Compound; System; Functional; Remark; Result
interstitial N2 in a-InGaZnO with In:Ga:Zn = 3:2:1; site: beside a void, form at q = 0: N2 molecule, metal bonds: none on either N, EC − EF = 0 eV, reference: N2(g); DD-PBE0; "a learned potential made the glass; not checked against measurements; without dispersion; one site in one model"; formation energy of the defect in the 0 charge state 1.60 eV
Si-terminated TiSi(210) slab with CH3CH2CH2CH adsorbed (bulk axes b < c < a); -; rev-vdW-DF2; this method missed its lab check; formation energy relative to CH4(g) and H2(g) 2.10 eV
CN on CN-precovered Ir(111) (precoverage 6.8 nm⁻²); periodic surface cell of 1.03 square nanometres; RPBE//rev-vdW-DF2; "the same calculation in rev-vdW-DF2 missed its lab check on clean surfaces; the layer rearranges into a higher form than its reference, and a lower one may exist"; "reaction energy to form it from the gases CH4, NH3 and H2 3.93 eV; ΔΔE_ads vs. clean surface (positive = weaker binding) 1.00 eV"
interstitial O in amorphous InGaZnO4 of low density (4.75 g/cm³); at a site where it rests at charge 0 as a peroxide ion, with O bonded to Ga at 1.90 Å, Ga at 1.95 Å, and O bonded to Zn at 2.07 Å, In at 2.33 Å, Fermi level at the conduction band minimum, against ½O2; HSE06 hybrid DFT; "a learned potential made the glass; not checked against measurements, and a related check on crystals missed; a single hole may be bound too weakly; one site in one model"; formation energy of the defect in the -1 charge state 0.13 eV
AlHF/Al3Ta(110) (Al-terminated); -; optB88-vdW//rev-vdW-DF2; the same calculation in rev-vdW-DF2 missed its lab check; energy of formation from Al(s) and HF(g) -2.03 eV
N(CH3)2 adsorbed on Si-terminated tetragonal MoSi2(112) precovered with 1.6 N(CH3)2 per nm²; periodic surface cell of 1.24 square nanometres; rev-vdW-DF2; this method missed its lab check on clean surfaces; "reaction energy to form it from the gases CH4, NH3 and H2 0.77 eV; ΔΔE_ads vs. clean surface (positive = weaker binding) 0.14 eV"
Co(CH3NC(CH3)NCH2)/CoSi2(110) (Co/Si-terminated); -; rev-vdW-DF2; this method missed its lab check; energy of formation from Co(s), CH4(g), NH3(g) and H2(g) 2.28 eV
MoF2 adsorbed on Mo(111); -; RPBE//rev-vdW-DF2; the same calculation in rev-vdW-DF2 missed its lab check; formation energy referenced to solid Mo and gas-phase HF and H2 -2.73 eV
F at an interstitial site in amorphous In-Zn oxide (In:Zn = 1:1 at. ratio); mean over sites, EF = E_CBM, vs. ½F2; r2SCAN meta-GGA; "a learned potential made the glass; not checked against measurements"; formation energy of the defect in the -1 charge state -2.87 eV
CH2C/W(110); -; r²SCAN+rVV10//rev-vdW-DF2; the same calculation in rev-vdW-DF2 missed its lab check; formation energy relative to CH4(g) and H2(g) 1.11 eV
MoO2(HCl)(NH2) adsorbed on the Mo/N-terminated (001) surface of β-Mo2N; -; rev-vdW-DF2; "this method missed its lab check; a bond is so stretched that an adsorbate may be little more than its pieces; some starts fell apart, so it may be short-lived"; formation energy relative to Mo(s), HCl(g), NH3(g), H2O(g) and H2(g) -3.39 eV
Al adatom on fcc Al(111); bulk-truncated surface, enlarged supercell with 150 sites; DFT (PBEsol); not checked against measurements; ΔEf (bulk reference) 0.92 eV
cyclo-CH(O)CHCHCHCH adsorption structure on Ru(10-15); -; rev-vdW-DF2; this method missed its lab check; reaction energy to form it from the gases H2O, CH4 and H2 4.00 eV
O_i in a-In-Ga-Zn-O (In:Ga:Zn = 3:1:2); site geometry at q = 0: peroxide, O(1)–Zn 2.16 Å, O(1)–In 2.21, 2.40 Å, O(2)–In 2.12, 2.25 Å, EF = EC, ½O2 reference; HSE06 hybrid DFT; "a learned potential made the glass; not checked against measurements, and a related check on crystals missed; one site in one model; includes a lasting rearrangement of the glass"; formation energy of the defect in the -2 charge state -1.10 eV
Si_ad on Rh(211); -; RPBE//rev-vdW-DF2; the same calculation in rev-vdW-DF2 missed its lab check; formation energy relative to SiH4(g) and H2(g) -2.06 eV
Ti(NH)F4/TiN(100) with mixed N/Ti termination; -; r²SCAN+rVV10//rev-vdW-DF2; the same calculation in rev-vdW-DF2 missed its lab check; energy of formation from Ti(s), HF(g), NH3(g) and H2(g) -10.01 eV
SiI/NiSi(111) with mixed Ni/Si termination; -; r²SCAN+rVV10//rev-vdW-DF2; the same calculation in rev-vdW-DF2 missed its lab check; reaction energy to form it from the gases SiH4, HI and H2 -2.19 eV
surface-bound SiBr on silicon-terminated tetragonal WSi2(112); -; RPBE//rev-vdW-DF2; the same calculation in rev-vdW-DF2 missed its lab check; reaction energy to form it from the gases SiH4, HBr and H2 -0.70 eV
extra hydrogen atom in an interstitial position near the boundary between HfO2 (amorphous) and WSe2 (monolayer); 6.7 Å into the amorphous HfO2 from interface 2, bonded to 1 O at charge +1, bonded to 2 Hf at charge -1, Fermi level at the VBM of monolayer WSe2, against H2 molecules; HSE06+D3(BJ); "one site in one model; not checked against measurements"; "formation energy, charge state +1 -0.78 eV; formation energy, charge state -1 2.06 eV"
Rh(cyclo[CCHCHCHCH]) adsorbed on Al/Rh-terminated RhAl(110); -; rev-vdW-DF2; this method missed its lab check; formation energy referenced to solid Rh and gas-phase CH4 and H2 6.27 eV
adsorbed N atom on γ-TiAl(110) with Al termination; -; RPBE//rev-vdW-DF2; the same calculation in rev-vdW-DF2 missed its lab check; formation energy relative to NH3(g) and H2(g) -0.71 eV
Rh(CH2CHCH2)2(CH2CHCH) adsorbed on Si-terminated MnP-type RhSi(011) (axes b < a < c); -; rev-vdW-DF2; this method missed its lab check; formation energy referenced to solid Rh and gas-phase CH4 and H2 8.02 eV
CHC(CF2)O/Cu(111); -; RPBE//rev-vdW-DF2; the same calculation in rev-vdW-DF2 missed its lab check; E_form using CH4, H2O, HF and H2 gases as references 8.05 eV
adsorbed cyclo[CH(SiCl)CHCHCHCH] on C54-phase TiSi2(111) (Si termination); -; optB88-vdW//rev-vdW-DF2; "the same calculation in rev-vdW-DF2 missed its lab check; some starts fell apart, so it may be short-lived"; E_form using HCl, SiH4, CH4 and H2 gases as references 4.31 eV